First-principles data

Crystal; Space group; measured; Method; Remark; ΔEf [eV atom⁻¹]
Ti4Mo; P21/m; -; DFT-PBEsol; -; 0.00
Sc5GeSeS4; C2/m, No. 12; -; PET-OMAD-S (machine-learned potential); -; -1.78
BaAl2Sn2; P4/nmm, No. 129; -; DFT-PBEsol; -; -0.35
Cd6S5Se; C222, No. 21; -; PET-OMAD-S (machine-learned potential); -; -0.62
RbNaMgO2; C2/c, No. 15; -; SevenNet-l3i5 (machine-learned potential); -; -1.74
Ag2TlAsS4; I222, No. 23; -; DFT-PBEsol; -; -0.15
aluminium vanadate (AlVO4); Fd-3m, No. 227; -; DFT-PBEsol; -; -2.45
strontium metatantalate (SrTa2O6); C2/m, No. 12; -; DFT (r2SCAN); -; -3.24
CaMg5Cu2; Immm; -; DFT-PBEsol; -; -0.05
BVO (BiVO4); C2, No. 5; -; DFT (r2SCAN); -; -2.06
HfZrSeTe3; Cm, No. 8; -; HSE06+D3(BJ); doubtful: it includes the strain energy of another functional's geometry; -1.12
Sc4AsTe2Se2; C2/m; -; BEEF-vdW; -; -1.33
CaCuAs; I41md, No. 109; -; DFT (LDA); doubtful: it includes the strain energy of another functional's geometry; -0.80
Y3In3SeS5; Cm, No. 8; -; DFT-PBEsol; -; -1.40
MgLaCuP2; P3m1, No. 156; -; DFT (r2SCAN); -; -1.06
Hf4GaSi; I422, No. 97; -; WC; doubtful: it includes the strain energy of another functional's geometry; -0.59
copper bismuthate (Bi2CuO4); P4/ncc, No. 130; -; SevenNet-l3i5 (machine-learned potential); not the ground state; -1.05
normal spinel nickel aluminum oxide; -; formation enthalpy -1920.5 kJ/mol (cubic, 298 K); r2SCAN+rVV10; -; -2.62
Ba4Sn3GeO12; P1, No. 1; -; DFT (LDA); doubtful: it includes the strain energy of another functional's geometry; -2.51
HfMoO5; C2/c, No. 15; -; DFT (r2SCAN); -; -2.73
Hf4ZrS10; C2/m, No. 12; -; HSE06+D3(BJ); doubtful: it includes the strain energy of another functional's geometry; -1.86
Y6SbTe3S2; C2/m, No. 12; -; hybrid DFT (HSE06); doubtful: it includes the strain energy of another functional's geometry; -1.74
VTaNbC3; P3m1, No. 156; -; hybrid DFT (HSE06); -; -0.63
Pt3PdNi2Si6; Pmm2, No. 25; -; DFT-PBEsol; -; -0.58
AgGaTe2; I-42d; formation enthalpy -140.2 kJ/mol, or -0.3633 eV/atom; DFT-PBEsol; -; -0.23
In3Ga4AlAs8; Pm, No. 6; -; DFT (LDA); doubtful: it includes the strain energy of another functional's geometry; -0.26
scandium niobate (ScNbO4); Cmcm, No. 63; -; hybrid DFT (HSE06); -; -3.17
Ga5BN6; P-62m; -; PET-MAD-S 1.6 (machine-learned potential); doubtful: it includes the strain energy of another functional's geometry; -0.34
Nb2CoRuAl; C2/c; -; hybrid DFT (HSE06); -; -0.18
HfSnS4; Pmc21, No. 26; -; vdW-DF-cx; doubtful: it includes the strain energy of another functional's geometry; -1.13
HfSnPtS2Se4; Cm, No. 8; -; r2SCAN+D3(BJ); -; -0.84
TiPdGe; P-6m2; -; hybrid DFT (HSE06); doubtful: it includes the strain energy of another functional's geometry; -0.75